{"formula": "clean TiN (100) facet", "case": "Mo(CO)6 adsorbed on a full inhibitor layer of CF3COOH (bound by CF3COOH → C2O2F3* + ½ H2; 5.6 per nm²), 1.78 nm² supercell", "xc": "r²SCAN+rVV10", "shortest O–F distance between the molecule and an inhibitor (O in the molecule, F in the inhibitor) [Å]": 2.92, "z(Mo, precursor) − z(top heavy atom, undisturbed layer) [Å]": 3.9, "net QTAIM (Bader) charge of the adsorbed species [e]": 0.01}
{"formula": "bare Ru(0001)", "case": "full inhibitor layer of octylphosphonic acid (bound by OctPO3H2 → PC8H18O3* + ½ H2), 1.57 nm² cell, 5.7 molecules per nm²", "xc": "optB88-vdW//r²SCAN+rVV10", "remark": "r2SCAN+rVV10 missed its lab check on layers' densities and losses", "average reaction energy per molecule [eV]": -2.63}
{"formula": "OH-terminated amorphous HfO₂ (6.7 OH nm⁻²)", "case": "bis(cyclopentadienyl)dihydridomolybdenum adsorbed, 1.19 nm² supercell", "xc": "transition-state theory on HSE06-D3(BJ)//r²SCAN+rVV10", "remark": "not checked against measurements; one patch of a glass that a learned potential made", "kB T² d ln k_des/dT for molecular desorption at 250 °C [eV]": 1.51, "log10(k_des/s⁻¹) for molecular desorption at 150 °C": -0.5, "log10(k_des/s⁻¹) for molecular desorption at 250 °C": 3.0, "log10(k_des/s⁻¹) for molecular desorption at 350 °C": 5.3, "log10(k_des/s⁻¹) for molecular desorption at 450 °C": 6.9}
{"formula": "clean W(110) surface", "case": "reaction C8H17S* → C8H16 + SH* at a full inhibitor layer of 1-octanethiol (bound by OctSH → C8H17S* + ½ H2; 6.1 per nm²), 1.48 nm² supercell", "xc": "optB88-vdW//r²SCAN+rVV10", "remark": "r2SCAN+rVV10 missed its lab check on layers' densities and losses; a higher saddle may lie on the way; the saddle may be that of another motion", "Ea [eV]": 2.18}
{"formula": "disordered RuO₂ layer on Ru(0001), with 3.8 OH per nm² (a model of ruthenium's native oxide)", "case": "reaction O-H* + Ru(EtCp)2 → O-Ru(EtCp)* + EtCpH (Ru(EtCp)2 = bis(ethylcyclopentadienyl)ruthenium) at a full inhibitor layer of pyridine (bound by pyridine → pyridine*; 1.9 per nm²), less one molecule per cell,, 1.57 nm² supercell", "xc": "r²SCAN+rVV10", "remark": "one patch of a glass that a learned potential made", "Bader net atomic charge of the reacting H at the saddle point [e]": 0.39, "Bader net atomic charge of the reacting Ru at the saddle point [e]": 0.90, "Bader net atomic charge of the reacting C at the saddle point [e]": -0.16}
{"formula": "bare Cu(111)", "case": "reaction [C5H7N2]* + Ru(tmm)(CO)3 → [C5H7N2]Ru(tmm)(CO)2* + CO (Ru(tmm)(CO)3 = tricarbonyl(trimethylenemethane)ruthenium) at a full inhibitor layer of 1,3-dimethylimidazol-2-ylidene (bound by IMe → C5H7N2* + ½ H2; 3.4 per nm²), 1.48 nm² cell, gas at 10 Pa", "xc": "transition-state theory on rev-vdW-DF2//r²SCAN+rVV10", "remark": "not checked against measurements; from a constrained structure, not a true saddle; the final products' energy is unknown; with estimated vibrations", "log10(net TOF / s⁻¹) at 150 °C, without competing reactions": -46.6, "log10(net TOF / s⁻¹) at 250 °C, without competing reactions": -37.9, "log10(net TOF / s⁻¹) at 350 °C, without competing reactions": -32.0}
{"formula": "amorphous Si3N4 with 4.3 NH2 and 4.3 NH per nm², carrying the product of N-H* + Ru(cymene)(chd) → N-Ru(cymene)(chd·H)*", "case": "reaction Ru(cymene)(chd·H)* + H2 → Ru(chd·H)(H2)* + cymene (with the co-reactant's H-H bond parted), 1.16 nm² cell", "xc": "HSE06-D3(BJ)//r²SCAN+rVV10", "remark": "not checked against measurements; its edge-sharing tetrahedra may be unusually reactive; one patch of a glass that a learned potential made; the reference surface relaxed to a lower form; the slab has a lower form; the surface rearranged as it relaxed", "adsorbed-product state energy with respect to the isolated reactants [eV]": -0.54, "E(separated products) − E(separated reactants) [eV]": 0.34, "energy cost of desorbing the volatile by-product [eV]": 0.89}
{"formula": "OH-terminated amorphous Al₂O₃ (7.2 OH nm⁻²)", "case": "reaction O-H* + MoCl5 → O-MoCl4* + HCl at a full inhibitor layer of FC6H4NH2 (bound by FC6H4NH2 + OH* → C6H5NF* + H2O; 3.6 per nm²), 1.11 nm² supercell", "xc": "HSE06-D3(BJ)//r²SCAN+rVV10", "remark": "not checked against measurements; from a constrained structure, not a true saddle; one patch of a glass that a learned potential made; the adsorbed precursor is ionized, so this holds only at about one per cell; the slab has a lower form", "activation barrier from the adsorbed state [eV]": 2.17}
{"formula": "wurtzite CoO(0001) with 5.7 bridging OH per nm² (a model of cobalt's native oxide)", "case": "tetrakis(dimethylamido)hafnium adsorbed on a full inhibitor layer of butylphosphonic acid (bound by BuPO3H2 → PC4H10O3* + H*; 2.8 per nm²), less one molecule per cell,, 1.40 nm² cell, gas at 10 Pa", "xc": "transition-state theory on HSE06-D3(BJ)//r²SCAN+rVV10", "remark": "not checked against measurements; with estimated vibrations", "log10(θ) at adsorption-desorption equilibrium for the intact molecule, 250 °C, reactions ignored": -8.5}
{"formula": "hydroxylated monoclinic ZrO2(-111), with 4.5 bridging OH per nm², carrying the product of O-H* + Ru(cymene)(chd) → O-Ru(cymene)(chd·H)*", "case": "reaction Ru(cymene)(chd·H)* + H2 → RuH(cymene)* + chd·H2, 1.33 nm² cell, gas at 10 Pa", "xc": "transition-state theory on r²SCAN+rVV10", "remark": "not checked against measurements; a lower path may exist", "Arrhenius Ea of the reaction from the adsorbed state at 250 °C [eV]": 0.79, "base-10 logarithm of the Arrhenius A factor for reaction from the adsorbed precursor state in s⁻¹ at 250 °C": 12.6, "log10(k/s⁻¹) from the adsorbed state at 250 °C": 5.0, "log10 of the backward rate constant (s⁻¹) at 250 °C": 10.6, "log10 of the probability of reaction per gas-surface collision at 250 °C": -11.4}
{"formula": "clean Pt(111) surface", "case": "H2O adsorbed on a full inhibitor layer of butylphosphonic acid (bound by BuPO3H2 → PC4H10O3* + ½ H2; 4.8 per nm²), 1.67 nm² supercell, gas pressure 10 Pa", "xc": "transition-state theory on r²SCAN+rVV10", "remark": "this method missed its lab check on layers' densities and losses", "log10(θ) at adsorption-desorption equilibrium for the intact molecule, 250 °C, reactions ignored": -8.2}
{"formula": "amorphous MoO3 with 4.1 OH per nm² (a model of molybdenum's native oxide)", "case": "reaction O-[C4H12NSi]* + HfCl4 → O-HfCl3* + [C4H12NSi]Cl at a full inhibitor layer of bis(dimethylamino)dimethylsilane (bound by SiMe2(NMe2)2 + H* → SiC4H12N* + C2H7N; 2.0 per nm²), less one molecule per cell,, 1.46 nm² cell", "xc": "r²SCAN+rVV10", "remark": "not checked against measurements; a surface atom is drawn up, over an unknown barrier; from a constrained structure, not a true saddle; one patch of a glass that a learned potential made; the reference layer relaxed to a lower form", "transition-state energy referenced to the reactants at infinite separation [eV]": 0.60, "activation barrier from the adsorbed state [eV]": 1.78}
{"formula": "methylated amorphous SiO2 (a model of SiOCH), with 2.8 Si-CH3 and 1.4 OH per nm², carrying the product of O-H* + Ru(EtCp)(NC4H4) → O-Ru(EtCp)* + pyrrole", "case": "reaction Ru(EtCp)* + H2 → RuH(EtCp)* + H* (with that H on an atom that held the fragment), 1.45 nm² supercell", "xc": "rev-vdW-DF2//r²SCAN+rVV10", "remark": "not checked against measurements; one patch of a glass that a learned potential made; the reference surface relaxed to a lower form; the slab may have a lower form", "activation barrier from the adsorbed state [eV]": 1.03, "transition-state energy referenced to the reactants at infinite separation [eV]": 0.56, "adsorbed-product state energy with respect to the isolated reactants [eV]": 0.51}
{"formula": "hydroxyl-covered hexagonal La₂O₃(0001) (OH coverage 10.0 nm⁻²)", "case": "reaction Ru(tmm)(CO)3 → Ru(tmm)(CO)2* + CO (Ru(tmm)(CO)3 = tricarbonyl(trimethylenemethane)ruthenium) at a full inhibitor layer of butanethiol (bound by BuSH + OH* → C4H9S* + H2O; 5.8 per nm²), less one molecule per cell,, 1.20 nm² supercell, gas pressure 10 Pa", "xc": "transition-state theory on rev-vdW-DF2//r²SCAN+rVV10", "remark": "not checked against measurements; from a constrained structure, not a true saddle; the final products' energy is unknown; the slab has a lower form; the surface has many forms, and lower ones may exist; with estimated vibrations", "log10(net TOF / s⁻¹) at 150 °C, without competing reactions": -43.4, "log10(net TOF / s⁻¹) at 250 °C, without competing reactions": -35.3, "log10(net TOF / s⁻¹) at 350 °C, without competing reactions": -29.9}
{"formula": "AlN(0001), with NH2 on three in four of the top Al atoms and NH3 on the rest, carrying the product of Mo(MeCp)(CO)2(NO) → Mo(MeCp)(CO)(NO)* + CO", "case": "H2 adsorbed, 1.00 nm² supercell, gas pressure 10 Pa", "xc": "transition-state theory on HSE06-D3(BJ)//r²SCAN+rVV10", "remark": "not checked against measurements; the polar slab has an unscreened field", "log10(θ) at adsorption-desorption equilibrium for the intact molecule, 250 °C, reactions ignored": -6.8}
{"formula": "bare TaN(100) (cubic, distorted)", "case": "(dimethylamino)trimethylsilane adsorbed, 1.54 nm² supercell, gas pressure 10 Pa", "xc": "transition-state theory on r²SCAN+rVV10", "remark": "not checked against measurements; a structure isn't fully relaxed; the ideal slab's distortion is peculiar to this cell", "log10(θ) at adsorption-desorption equilibrium for the intact molecule, 250 °C, reactions ignored": -2.7}
{"formula": "clean Mo(110) surface", "case": "reaction [C4H9O3P]H* + MoF6 → [C4H9O3P]MoF5* + HF at a full inhibitor layer of butylphosphonic acid (bound by BuPO3H2 → PC4H10O3* + ½ H2; 5.9 per nm²), less one molecule per cell,, 1.54 nm² supercell, gas pressure 10 Pa", "xc": "transition-state theory on optB88-vdW//r²SCAN+rVV10", "remark": "not checked against measurements; each molecule is taken to wait as the bound ion; from a constrained structure, not a true saddle; the adsorbed precursor is ionized, so this holds only at about one per cell; the reference layer relaxed to a lower form; the top may be a constrained point on the way into the layer; with estimated vibrations", "Arrhenius Ea of the reaction from the adsorbed state at 400 °C [eV]": 1.64, "log10(k/s⁻¹) from the adsorbed state at 400 °C": -0.1}